Computed values

Li<sub>2</sub>AgSbBr<sub>6</sub> [R3, rhombohedral] | r2SCAN+rVV10 | EFG V<sub>zz</sub> (Ag) 0.70 ×10²¹ V/m² | asymmetry parameter of the electric field gradient at Ag 0.00 | EFG V<sub>zz</sub> (Sb) 0.088 ×10²¹ V/m² | asymmetry parameter of the electric field gradient at Sb 0.00 | magnitude of the Sb quadrupole coupling constant 1.16 MHz | max. NQR freq. (Sb) 0.348 MHz
AsCl11 [P-1] | HSE06 | calculated band gap 2.46 eV
Sr<sub>3</sub>NbN<sub>3</sub> [P6<sub>3</sub>/m, hexagonal] | r2SCAN | atomic volume 21.2 Å³ per atom
La<sub>2</sub>Pt<sub>3</sub>As [Fmmm, orthorhombic] | r2SCAN | atomic volume 22.8 Å³ per atom
Rb<sub>2</sub>Pu<sub>3</sub>O<sub>8</sub>(TeO<sub>3</sub>)<sub>2</sub> [P-1, triclinic] | r2SCAN+U | Pu-projected spin moment magnitude from a calculation with spin-orbit coupling 1.55 μB | total spin moment (SOC included) 5.60 μB per formula unit
Ni<sub>3</sub>Ga<sub>2</sub>Al [P4/mmm, tetragonal] | r2SCAN | EFG V<sub>zz</sub> (Ga) -0.63 ×10²¹ V/m² | asymmetry parameter of the electric field gradient at Ga 0.00 | magnitude of the Ga quadrupole coupling constant 2.60 MHz | max. NQR freq. (Ga) 1.30 MHz | EFG V<sub>zz</sub> (Al) 0.44 ×10²¹ V/m² | asymmetry parameter of the electric field gradient at Al 0.00
Ca<sub>4</sub>S<sub>3</sub> [R-3m, rhombohedral] | r2SCAN+rVV10 | G 28.7 GPa | elastic modulus 71.7 GPa | Poisson's coefficient ν 0.25 | D<sub>calc</sub> 2.36 g/cm^3 | bulk modulus 47.9 GPa | universal anisotropy index A^U 0.16
TiMoPt<sub>2</sub> [P4/mmm, tetragonal] | r2SCAN | interband ε<sub>2</sub> at 3 eV 20 | interband ε<sub>2</sub> at 5 eV 11
CrB<sub>6</sub>H<sub>16</sub> [P-1, triclinic] | r2SCAN+rVV10 | valence band edge splitting ΔE<sub>v</sub> between spin channels 2.36 eV | onset of opposite-spin states above the bottom of the conduction band 0.42 eV
Cs<sub>2</sub>Cd(SeO<sub>3</sub>)<sub>2</sub> [R-3m, rhombohedral] | r2SCAN with spin–orbit coupling | spin splitting of the valence band 0.00 meV | k-linear spin-splitting coefficient of the valence band 0.00 eV Å | energy separation of the spin-split conduction bands 0.00 meV | CB spin-splitting coefficient α 0.00 eV Å
Mn<sub>3</sub>GeN [Cmcm, orthorhombic] | r2SCAN | average QTAIM charge of Mn 0.87 e | average QTAIM charge of Ge -0.95 e | average QTAIM charge of N -1.64 e
BaRhIn3 [Cmmm] | r2SCAN | EFG V<sub>zz</sub> (Ba) -9.26 ×10²¹ V/m² | asymmetry parameter of the electric field gradient at Ba 0.05 | magnitude of the Ba quadrupole coupling constant 52.8 MHz | max. NQR freq. (Ba) 26.4 MHz | EFG V<sub>zz</sub> (Rh) -2.99 ×10²¹ V/m² | asymmetry parameter of the electric field gradient at Rh 0.47
Sc2Rh6C [Fm-3m] | r2SCAN | EFG V<sub>zz</sub> (Sc) 0.00 ×10²¹ V/m² | EFG V<sub>zz</sub> (Rh) -2.11 ×10²¹ V/m² | asymmetry parameter of the electric field gradient at Rh 0.00 | EFG V<sub>zz</sub> (C) 0.00 ×10²¹ V/m²
Zr2CuZn2 [C2/m] | r2SCAN | nearest-neighbour Cu–Zn distance 2.42 angstrom | nearest-neighbour Zr–Zn distance 2.75 angstrom
Y2Ru2Zn3 [C2/m] | r2SCAN | G 31.1 GPa | elastic modulus 84.6 GPa | Poisson's coefficient ν 0.36 | D<sub>calc</sub> 7.29 g/cm^3 | bulk modulus 101 GPa | universal anisotropy index A^U 0.74
GdScCl6 [C2] | r2SCAN+rVV10 | calculated band gap 4.01 eV